{"formula": "Li2BaSiO4", "sg": "I-42m", "case": "-2% biaxial strain in the (100) plane", "xc": "r2SCAN+rVV10", "remark": "doubtful", "hole mass (harmonic mean over directions) [m_e]": 1.178}
{"formula": "YGeTaO6", "sg": "P312, no. 149", "case": "under biaxial strain of -3% in the (0001) plane, other dimensions fixed", "xc": "r2SCAN", "remark": "doubtful", "hole mass (harmonic mean over directions) [m_e]": 2.033}
{"formula": "Ga4PAs3", "sg": "Amm2, no. 38", "xc": "r2SCAN", "hole mass (harmonic mean over directions) [m_e]": 0.146}
{"formula": "La2Zr2O7", "sg": "Fd-3m, no. 227", "case": "under biaxial strain of -1% in the (001) plane", "xc": "SCAN", "remark": "doubtful", "hole mass (harmonic mean over directions) [m_e]": 0.824}
{"formula": "Al3B4N7", "sg": "R3m", "case": "-1% uniaxial strain along [11-20]", "xc": "PBEsol", "hole mass (harmonic mean over directions) [m_e]": 1.005, "energy relative to the unstrained cell [meV/atom]": 1.078, "uniaxial stress, positive in tension [GPa]": -4.247}
{"formula": "BaPb2Te3", "sg": "P-3m1, no. 164", "case": "under biaxial strain of +1% in the (0001) plane", "xc": "AM05", "hole mass (harmonic mean over directions) [m_e]": 0.303, "energy relative to the unstrained cell [meV/atom]": 1.027, "mean in-plane stress, positive in tension [GPa]": 0.476}
{"formula": "Zn3Ga2Se6", "sg": "R3, no. 146", "case": "under biaxial strain of -2% in the (10-10) plane", "xc": "PBEsol", "hole mass (harmonic mean over directions) [m_e]": 0.704, "energy relative to the unstrained cell [meV/atom]": 5.786, "mean in-plane stress, positive in tension [GPa]": -1.883}
{"formula": "C6H4ClNO2", "sg": "P1, no. 1", "case": "P = 2 GPa", "xc": "GLLB-SC", "hole mass (harmonic mean over directions) [m_e]": 3.684}
{"formula": "Li6PO5I", "sg": "F-43m, no. 216", "case": "under biaxial strain of +2% in the (001) plane", "xc": "HSE06", "remark": "doubtful", "hole mass (harmonic mean over directions) [m_e]": 2.736}
{"formula": "Mg6SnO8", "sg": "Fm-3m", "case": "-0.75% biaxial strain in the (001) plane", "xc": "PBEsol", "remark": "doubtful", "hole mass (harmonic mean over directions) [m_e]": 1.509}
{"formula": "C14H6Mn2O6", "sg": "P-1", "case": "at 6 GPa", "xc": "HSE06+D3", "remark": "doubtful", "hole mass (harmonic mean over directions) [m_e]": 7.311}
{"formula": "Na3TeF", "sg": "Pm-3m", "case": "+1% biaxial strain in the (001) plane", "xc": "LMBJ", "hole mass (harmonic mean over directions) [m_e]": 1.143}
{"formula": "Al2Te3", "sg": "I41md, no. 109", "xc": "PBEsol", "hole mass (harmonic mean over directions) [m_e]": 0.372}
{"formula": "K2Hf2O5", "sg": "C2/m, no. 12", "xc": "r2SCAN", "remark": "doubtful", "hole mass (harmonic mean over directions) [m_e]": 2.624}
{"formula": "CaTiPb2O6", "sg": "F-43m, no. 216", "xc": "r2SCAN", "remark": "doubtful", "hole mass (harmonic mean over directions) [m_e]": 1.383}
{"formula": "ScAl3S4F4", "sg": "P3m1, no. 156", "xc": "HSE06+D3", "remark": "doubtful", "hole mass (harmonic mean over directions) [m_e]": 2.923}